Calculated properties

[HSE06 hybrid DFT] NaLaBr4 in P2/c: calculated least direct gap = 5.18 eV, calculated band gap with spin-orbit coupling = 4.99 eV, calculated least direct gap with spin-orbit coupling = 5.12 eV
[r2SCAN+rVV10] trigonal CsSrDyCl6 in P312, #149: electron density of states mass = 8.1 m_e, effective density of conduction states at 300 K = 5.7e+20 per cm³, distance to the next conduction band = 0.00 eV, hole mass = 11 m_e, hole density of states mass = 11 m_e, effective density of valence states at 300 K = 8.9e+20 per cm³
[r2SCAN meta-GGA] tetragonal Y2RuPt3Ga4 in P-4m2, #115: absorption of a small sphere in water (400 to 700 nm) = 20 μm²/μm³, absorption of a small sphere in water (700 to 1350 nm) = 5.8 μm²/μm³
[r2SCAN+rVV10] Cs2Sn2Te2Se in C2/m: distance to the next valence band = 1.04 eV
[r2SCAN meta-GGA] V2RhGe in P21/m: field gradient Vzz (Rh) = -5.59 ×10²¹ V/m², field gradient's asymmetry (Rh) = 0.32, field gradient Vzz (Ge) = 2.66 ×10²¹ V/m², field gradient's asymmetry (Ge) = 0.14, quadrupole coupling size (Ge) = 12.6 MHz, highest NQR line (Ge) = 2.09 MHz
[r2SCAN meta-GGA] LaRh3Ge2 in Imma: nearest neighbours (Rh–Ge) = 2.47 Å, nearest neighbours (La–Rh) = 3.18 Å
[r2SCAN meta-GGA] orthorhombic Fe5Rh3 in Cmmm, #65: resistivity times mean free path along worst axis = 18.9 ×10⁻¹⁶ Ω m², spin polarisation of current = 77 %
[r2SCAN shifted to the HSE06 gap] FrSr(BH4)3 in P21212: onset of direct absorption at 1 per μm = 7.25 eV, calculated onset above band gap = 0.22 eV, onset of direct absorption at 10 per μm = 7.55 eV, direct absorption at 589 nm = 0.00 per μm, efficiency of an ideal solar cell 0.5 μm thick by direct absorption = 0.0 %
[r2SCAN meta-GGA] tetragonal Ru2HfAl in P4/mmm, #123: plasma frequency = 5.32 eV, rms Fermi velocity = 5.81 ×10⁵ m/s, resistivity times mean free path = 10.8 ×10⁻¹⁶ Ω m², lowest plasma frequency = 4.80 eV, highest plasma frequency = 6.23 eV, resistivity times mean free path along best axis = 8.53 ×10⁻¹⁶ Ω m²
[r2SCAN+rVV10] tetragonal Y2Ru in I4/mmm, #139: elastic constant (C11) = 173 GPa, elastic constant (C12) = 20.1 GPa, elastic constant (C13) = 33.5 GPa, elastic constant (C33) = 85.4 GPa, elastic constant (C44) = 21.0 GPa, elastic constant (C66) = 20.3 GPa
[r2SCAN meta-GGA] orthorhombic WMoCr in Amm2, #38: states at the Fermi level = 0.44 per eV per atom
[r2SCAN meta-GGA] orthorhombic Sc6Co5Ni in Cmmm, #65: plasma frequency = 4.44 eV, rms Fermi velocity = 5.78 ×10⁵ m/s, resistivity times mean free path = 15.0 ×10⁻¹⁶ Ω m², lowest plasma frequency = 4.34 eV, highest plasma frequency = 4.50 eV, resistivity times mean free path along best axis = 14.5 ×10⁻¹⁶ Ω m²